Simulation summary

| crystal | system | functional | remark | result |
|---|---|---|---|---|
| reaction of the HF2⁻ anion with Zr(OH)2F–OZr(OH)3 (model compound for ZrO2) that cleaves the Zr–O linkage in water | microsolvated by 3 additional H2O, etchant at 1 M, associative route (new group binds the metal first), not the lowest identified | ωB97M-V/SMD//B3LYP-D4 | this method missed its lab check; the metal has fewer neighbors than in many solids, so may react far more easily than its film; the metal may hold too few waters; ωB97M-V's barriers on metals are below measured ones; forms with a further bridge, which can be much lower, were left out | Gibbs free energy of activation ΔG‡ at 25 °C for the greatest climb from the reactants or any previously reached minimum 57.3 kJ mol⁻¹ |
| aqueous cleavage of the Si-O bond of Si(OH)3-OSO2OH (a cluster model of SiO2 in sulfuric acid) by OH⁻ with N(CH3)4⁺ | reactants plus 3 explicit H2O, preformed etchant complex conc. 1 M, associative mechanism | LC-ωPBE-D3(BJ)/SMD//B3LYP-D4 | this method missed its lab check; rough, as its top isn't a saddle | Gibbs free energy of activation ΔG‡ at 25 °C for the greatest climb from the reactants or any previously reached minimum 41.3 kJ mol⁻¹; per-bond log10 TST rate (rate in s⁻¹) for 1 M preassociated etchant at T = 25 °C 5.6 |
| the aqueous cleavage of the Si-N bond of SiF3-N(SiH3)2 (a cluster model of silicon nitride) by H3PO4 | 2 further explicit waters, etchant at 1 mol/L, associative path | PBE0-D3(BJ)/SMD//B3LYP-D4 | this method missed its lab check; ωB97M-V's Si-N barriers are far below those from measured etch rates | Gibbs free energy of activation ΔG‡ at 25 °C for the greatest climb from the reactants or any previously reached minimum 42.9 kJ mol⁻¹; log10 of the reaction rate per bond in 1/s from the Eyring equation at 25 °C with 1 M etchant 5.3 |
| aqueous oxidation of the Si-P bond of Si(OH)3-PH2 (a cluster model of phosphorus-doped silicon) by HO2⁻ | 1 M etchant, 3 extra explicit solvent waters, competing path to the lowest found, oxidation in multiple steps | ωB97M-V/C-PCM//B3LYP-D4 | this method missed its lab check | Gibbs free energy of activation ΔG‡ at 25 °C for the greatest climb from the reactants or any previously reached minimum 55.6 kJ mol⁻¹ |
| oxidation of the silicon model compound SiH(SiH3)2–H at the Si–H bond with HO2⁻ in water | 4 extra explicit H2O, [etchant] = 1 M, multistep oxidation pathway | DLPNO-CCSD(T)/CBS//B3LYP-D4 plus ωB97M-V/SMD solvation | this method missed its lab check | Gibbs free energy of activation ΔG‡ at 25 °C for the greatest climb from the reactants or any previously reached minimum 71.1 kJ mol⁻¹; log10 of the reaction rate per bond in 1/s from the Eyring equation at 25 °C with 1 M etchant 0.3 |
| HF-aided breaking of the Si-Br bond of SiH3-Br by H2O under aqueous conditions | associative pathway, 3 additional explicit waters, etchant concentration 1 mol/L | DLPNO-CCSD(T)/CBS//B3LYP-D4 plus ωB97M-V/SMD solvation | this method missed its lab check; another of the molecules may react from a side branch more easily; another path, with a much lower barrier, may be taken instead; rough, as its top isn't a saddle | Gibbs free energy of activation ΔG‡ at 25 °C for the greatest climb from the reactants or any previously reached minimum 31.8 kJ mol⁻¹; log10 of the reaction rate per bond in 1/s from the Eyring equation at 25 °C with 1 M etchant 7.2 |
| F⁻ attack on a Zr(OH)F2-OZr(OH)3 cluster representing ZrO2 with Zr–O bond rupture in aqueous medium | microsolvated by 3 additional H2O, etchant at 1 M, associative route (new group binds the metal first), not the lowest identified | ωB97M-V/SMD//B3LYP-D4 | this method missed its lab check; the metal has fewer neighbors than in many solids, so may react far more easily than its film; the metal may hold too few waters; ωB97M-V's barriers on metals are below measured ones; forms with a further bridge, which can be much lower, were left out | Gibbs free energy of activation ΔG‡ at 25 °C for the greatest climb from the reactants or any previously reached minimum 63.5 kJ mol⁻¹ |
| aqueous reaction between the OH⁻ anion and Si(OH)3-F that breaks the Si–F bond | associative pathway, 2 additional explicit waters, etchant concentration 1 mol/L | PBE0-D3(BJ)/SMD//B3LYP-D4 | this method missed its lab check | Gibbs free energy of activation ΔG‡ at 25 °C for the greatest climb from the reactants or any previously reached minimum 51.6 kJ mol⁻¹; log10 of the reaction rate per bond in 1/s from the Eyring equation at 25 °C with 1 M etchant 3.8 |